oxidative addition of HI to Rh(hfac)(CO)2 in the gas phase, giving RhH(hfac)I(CO)2, hfac: hexafluoroacetylacetonate by PBE0-D3(BJ)//ωB97X-D3(BJ) (remark: the same calculation in ωB97M-V missed its lab check on activation energies) → H(TS) − H(separated reactants) at 298 K on the singlet (S = 0) surface 30.6 kJ mol⁻¹
4H-SiC, Ti substitutional on Si paired with a F substitutional on C, 4H polytype, charge 0, spin 1/2, on the hexagonal site of Si and the quasi-cubic site of C, about Cs symmetry, nucleus: C with 4 Si at 1.89 to 1.93 Å, 3.48 Å from the atom with the most spin, mean of 2 alike by PBEsol on HSE06 geometries → A_iso(¹³C) 26.7 MHz, dipolar part of the ¹³C hyperfine interaction, (A∥ − A_iso)/2 2.68 MHz, Voronoi atomic spin population ρ 0.035 electrons